1. TiMo2Ru3 (P4/mmm), in the TiTa2Ru3 lattice: LDA near-Fermi-level density of states (DOS, window half-width ≈ 0.2 eV) 1.210 states/eV per atom
2. WMoGa (I4mm), in the TaMoGa lattice: r²SCAN near-Fermi-level density of states (DOS, window half-width ≈ 0.2 eV) 0.812 states/eV per atom, average Fermi velocity 3.817 10⁵ m/s, direction-averaged ωp 5.303 eV, basal-plane Drude plasma energy ħω_p 4.814 eV, Drude plasma energy ħω_p along the c axis 6.165 eV, mean ρ0 × λ over crystal directions 8.960 10⁻¹⁶ Ω m²
3. Pb2CaAsBr2Cl (P4/mmm): LAK near-Fermi-level density of states (DOS, window half-width ≈ 0.2 eV) 0.053 states/eV per atom
4. Ti5In (P-62m), ε_biax = -1% in the (0001) plane: GGA-PBEsol near-Fermi-level density of states (DOS, window half-width ≈ 0.2 eV) 0.925 states/eV per atom, E_strain 2.499 meV atom⁻¹, ⟨σ∥⟩ (tension positive) -2.355 GPa
5. CaPtP (P-6m2): MS2 near-Fermi-level density of states (DOS, window half-width ≈ 0.2 eV) 0.398 states/eV per atom, average Fermi velocity 6.832 10⁵ m/s
6. Sc2Hf2BiSb (I4mm): r2SCAN+rVV10 near-Fermi-level density of states (DOS, window half-width ≈ 0.2 eV) 0.863 states/eV per atom
7. Ti3In2 (R-3m): r²SCAN (remark: doubtful) near-Fermi-level density of states (DOS, window half-width ≈ 0.2 eV) 0.693 states/eV per atom, spin polarization near EF -28.70 %, largest local magnetic moment (spin contribution) 1.060 Bohr magnetons
8. Zr2TaMo3 (P2/m): r²SCAN near-Fermi-level density of states (DOS, window half-width ≈ 0.2 eV) 1.020 states/eV per atom, direction-averaged ωp 6.634 eV, mean ρ0 × λ over crystal directions 6.295 10⁻¹⁶ Ω m²
9. GaSc3SeTe5 (Pm): r2SCAN+rVV10 near-Fermi-level density of states (DOS, window half-width ≈ 0.2 eV) 0.084 states/eV per atom
10. Ga2Al2N3Sb (Cmm2): GGA-PBEsol near-Fermi-level density of states (DOS, window half-width ≈ 0.2 eV) 0.328 states/eV per atom
11. Nb5Cr (Cmmm), pressure: 20 GPa: r2SCAN+rVV10 near-Fermi-level density of states (DOS, window half-width ≈ 0.2 eV) 1.097 states/eV per atom
12. mitrofanovite Pt3Te4: rVV10 near-Fermi-level density of states (DOS, window half-width ≈ 0.2 eV) 0.429 states/eV per atom
13. Ti2ZrN3 (I4/mmm), in the Ti2NbN3 lattice: LDA near-Fermi-level density of states (DOS, window half-width ≈ 0.2 eV) 0.348 states/eV per atom
14. Si4CGe3 (Amm2): LDA near-Fermi-level density of states (DOS, window half-width ≈ 0.2 eV) 0.091 states/eV per atom
15. NbRuSi (P-6m2): LDA (VWN) near-Fermi-level density of states (DOS, window half-width ≈ 0.2 eV) 0.528 states/eV per atom, average Fermi velocity 5.342 10⁵ m/s
16. NbMoPt4 (Pmmm): HISS near-Fermi-level density of states (DOS, window half-width ≈ 0.2 eV) 0.380 states/eV per atom
17. Mg3Cu2In (P4/mmm): SG4 near-Fermi-level density of states (DOS, window half-width ≈ 0.2 eV) 0.331 states/eV per atom
18. W2AuPd3 (Pmm2): r2SCAN+D3(BJ)+SOC near-Fermi-level density of states (DOS, window half-width ≈ 0.2 eV) 0.501 states/eV per atom
19. FeS (P63/mmc): LDA near-Fermi-level density of states (DOS, window half-width ≈ 0.2 eV) 1.037 states/eV per atom
20. MgAuSb (F-43m): GGA-PBEsol near-Fermi-level density of states (DOS, window half-width ≈ 0.2 eV) 0.183 states/eV per atom, average Fermi velocity 7.061 10⁵ m/s, direction-averaged ωp 3.328 eV, mean ρ0 × λ over crystal directions 33.72 10⁻¹⁶ Ω m²
21. TaRuC (P-62m): MS0 near-Fermi-level density of states (DOS, window half-width ≈ 0.2 eV) 0.504 states/eV per atom
22. Ti3MoSi2 (P-3m1), on the lattice of Ti3MoAl2: LDA near-Fermi-level density of states (DOS, window half-width ≈ 0.2 eV) 0.832 states/eV per atom
23. LaZnAl (Imm2): r2SCAN+SOC near-Fermi-level density of states (DOS, window half-width ≈ 0.2 eV) 0.442 states/eV per atom
24. La2InGe (Amm2): r²SCAN near-Fermi-level density of states (DOS, window half-width ≈ 0.2 eV) 0.941 states/eV per atom, average Fermi velocity 2.384 10⁵ m/s, direction-averaged ωp 2.616 eV, mean ρ0 × λ over crystal directions 20.91 10⁻¹⁶ Ω m²